compound  symmetry  functional  result
TaSc2Mg3N6  C2/m  r²SCAN  unscreened plasma energy of free electrons 2.83 eV; least unscreened plasma energy over polarisations 2.39 eV; lowest plasmon 1.39 eV; width of clear window above plasmon 0.00 eV; sunlight absorbed by an opaque piece 70 %; daylight through a 10 nm film 81 %
FeLiAs2O7  C2  r²SCAN+U  distance to the next valence band of its spin 0.02 eV